HISS run on Ag2BGaS4 (space group #82), (100)-oriented surface, 11.0 Å film finished: ionization energy = 6.65 eV
PBEsol+D3(BJ) run on BaAu2SiSe4 (space group I222), (001) surface, 12.4 Å film finished: ionization energy = 5.26 eV
HSEsol run on Ga3PAs2, (010) film, about 10 Å thick ({10-10} on the underlying hexagonal axes) finished: ionization energy = 5.35 eV
GGA-PBEsol run on CaCd2Cs2S4 (space group #12), (010)-oriented surface, 6.3 Å film (remark: doubtful: the cell's symmetry or starting geometry may have kept it from a lower structure) finished: ionization energy = 3.66 eV
HSE run on O7Ti2V2 (space group #2), (010)-oriented surface, 5.0 Å film finished: ionization energy = 6.28 eV
HSE run on RbCaCl3 (rubidium calcium trichloride) (space group #127), (100)-oriented surface, 3.7 Å film finished: ionization energy = 7.48 eV
HISS run on BiCa2F (space group #14), (001)-oriented surface, 10.3 Å film finished: ionization energy = 4.50 eV
HSE run on Br4Cu2Zn (space group #121), (101)-oriented surface, 10.0 Å film finished: ionization energy = 6.61 eV
HSE12+SOC run on OsTe2 (osmium ditelluride), (010) film, about 13 Å thick, with Se for the outermost Te finished: ionization energy = 5.30 eV
r²SCAN run on AuCoS2 (space group #194), (11-20)-oriented surface, 8.3 Å film finished: ionization energy = 5.69 eV
r2SCAN+D3(BJ) run on Mg3O8Sn5 (space group #35), sheet, 2 layers (remark: doubtful) finished: ionization energy = 4.92 eV
GGA-PBEsol run on rhombohedral holmium oxide fluoride, (0001)-oriented surface, 12.5 Å film (remark: doubtful: the run may have ended in a false, metastable or unconverged electronic or spin state) finished: ionization energy = 5.34 eV